First-principles data

La2Zn5In3 in Ibam by r²SCAN → number of electrons in occupied 5s states per In atom 1.4, centroid of the occupied In 5s PDOS (EF = 0) -5.86 eV, number of electrons in occupied 5p states per In atom 2.9, centroid of the occupied In 5p PDOS (EF = 0) -2.43 eV
C11H18N8O3 in Pmn21 by r2SCAN+rVV10 → number of electrons in occupied 2p states per N atom 4.0, N 2p-band center vs. VBM (occupied states) -4.54 eV
C6H6N10O10 in P21/c by r2SCAN+rVV10 → number of electrons in occupied 2p states per N atom 2.6, N 2p-band center vs. VBM (occupied states) -5.59 eV
La2RuIn3 in P63/mmc by r²SCAN → number of electrons in occupied 5d states per La atom 2.1, centroid of the occupied La 5d PDOS (EF = 0) -1.96 eV, number of electrons in occupied 4f states per La atom 0.2, centroid of the occupied La 4f PDOS (EF = 0) -1.15 eV, number of electrons in occupied 4d states per Ru atom 7.4, centroid of the occupied Ru 4d PDOS (EF = 0) -1.51 eV
Gd2(CN2)NCl in Cmmm by r²SCAN → number of electrons in occupied 2p states per N atom 3.9, N 2p-band center vs. VBM (occupied states) -3.44 eV, number of electrons in occupied 3p states per Cl atom 5.5, Cl 3p-band center vs. VBM (occupied states) -4.01 eV
Na2TiSb2S6 in C2/m by r²SCAN → number of electrons in occupied 3d states per Ti atom 2.6, Ti 3d-band center vs. VBM (occupied states) -3.18 eV, number of electrons in occupied 5s states per Sb atom 1.9, Sb 5s-band center vs. VBM (occupied states) -8.58 eV, number of electrons in occupied 5p states per Sb atom 2.3, number of electrons in occupied 3p states per S atom 4.8
YTiCo11 in Imm2 by r²SCAN → number of electrons in occupied 4d states per Y atom 2.4, centroid of the occupied Y 4d PDOS (EF = 0) -2.81 eV, number of electrons in occupied 3d states per Ti atom 3.0, centroid of the occupied Ti 3d PDOS (EF = 0) -2.57 eV, number of electrons in occupied 3d states per Co atom 7.8, centroid of the occupied Co 3d PDOS (EF = 0) -2.86 eV
LaY2ScTe4 in P2/m by r2SCAN+rVV10 → number of electrons in occupied 5s states per Te atom 1.6, centroid of the occupied Te 5s PDOS (EF = 0) -12.76 eV, number of electrons in occupied 5p states per Te atom 4.5, centroid of the occupied Te 5p PDOS (EF = 0) -4.48 eV
Y3Os4Ge13 in Pm-3n by r²SCAN → number of electrons in occupied 4d states per Y atom 2.0, centroid of the occupied Y 4d PDOS (EF = 0) -3.09 eV, number of electrons in occupied 5d states per Os atom 7.2, centroid of the occupied Os 5d PDOS (EF = 0) -2.81 eV, number of electrons in occupied 4s states per Ge atom 1.4, centroid of the occupied Ge 4s PDOS (EF = 0) -8.53 eV
ordered IrGa0.75Al0.25 in P4/mmm by r²SCAN → number of electrons in occupied 5d states per Ir atom 8.1, centroid of the occupied Ir 5d PDOS (EF = 0) -3.95 eV, number of electrons in occupied 4s states per Ga atom 1.0, centroid of the occupied Ga 4s PDOS (EF = 0) -8.97 eV, number of electrons in occupied 4p states per Ga atom 2.2, centroid of the occupied Ga 4p PDOS (EF = 0) -5.84 eV
ScHf2NiCu2Al3 in Amm2 by r²SCAN → number of electrons in occupied 3d states per Sc atom 1.8, centroid of the occupied Sc 3d PDOS (EF = 0) -1.80 eV, number of electrons in occupied 5d states per Hf atom 3.1, centroid of the occupied Hf 5d PDOS (EF = 0) -2.09 eV, number of electrons in occupied 3d states per Ni atom 8.9, centroid of the occupied Ni 3d PDOS (EF = 0) -2.34 eV
Zr6FeRh5 in Cmmm by r²SCAN → number of electrons in occupied 4d states per Zr atom 2.9, centroid of the occupied Zr 4d PDOS (EF = 0) -2.86 eV, number of electrons in occupied 3d states per Fe atom 6.8, centroid of the occupied Fe 3d PDOS (EF = 0) -1.95 eV, number of electrons in occupied 4d states per Rh atom 8.3, centroid of the occupied Rh 4d PDOS (EF = 0) -3.28 eV